Calculated properties

HSE06 gives Mg on In's site next to a vacancy of P in zinc-blende InP (F-43m) (charge +1, spin 1/2, about C3v symmetry) (remark: this charge is never the stable one) a total net spin on indium atoms of 0.67 electrons, a total net spin on magnesium atoms of 0.05 electrons and a total net spin on phosphorus atoms of 0.28 electrons.